First-principles data

With r2SCAN molecular dynamics, we obtain for the recoil ejection of F from the surface of aluminum (110) (clean starting surface, added fluorine coverage 4.4 nm⁻²) (kick along the outward normal to the F atom, which has 1 F-Al bond to the surface and is outermost, 0.90 nm² cell at 0 K, one trajectory after a recoil of 8.506 eV) a greatest force pulling the F back of 4.37 eV/Å, a rise of the F at the greatest force of 0.54 Å, an angle of its flight from the normal (as the F comes clear) of 20 degrees, a kinetic energy of its lateral motion (as the F comes clear) of 0.18 eV, a kinetic energy of the slab (as the F comes clear) of 0.58 eV and a largest displacement in the slab (as the F comes clear) of 0.60 Å.